Calculated properties

compound	symmetry	theory	energy relative to the Imm2 order [meV/atom]
CdZn2Se3	Cc	Stillinger-Weber (force field)	-0.708